Simulation summary

Within r2SCAN, a Zn atom (neighbours O at 1.89, 1.91, 2.16 and 2.36 Å; H at 1.88 Å; nearest metal In at 3.17 Å; 1.86 Å from the defect) at an O vacancy holding one H (charge +1; as H on metal; the missing O was bonded to 1 In and 3 Zn; nearest metals Zn at 1.9 Å, In at 1.9 Å, Zn at 2.1 Å, Zn at 2.6 Å and Zn at 3.3 Å) in amorphous oxide of In and Zn in the atomic ratio 1:1 (remark: not checked against measurements; a learned potential made the glass; without the cell's charged background, about 0.2 eV higher per unit of positive charge; with the core hole its sign may differ) is found to have a Zn 1s XPS binding energy shift (initial-state approximation) referenced to the mean of all Zn sites in the defect-free film of 0.41 eV and a Zn 1s binding energy shift in the initial-state approximation, relative to the same atom without the defect of 0.58 eV.

A Zn atom (bonded to 4 O; 3.59 Å from the defect) at an O vacancy (charge +2; the missing O was bonded to 2 In and 1 Zn; nearest metals In at 2.3 Å, Zn at 2.3 Å, In at 2.7 Å, Zn at 2.8 Å and Zn at 2.9 Å) in amorphous In-Zn oxide (In:Zn = 1:3) was studied in HSE06 on r2SCAN geometries (remark: such values missed their lab check; a learned potential made the glass), where its C_Q(⁶⁷Zn) equals -15.6 MHz.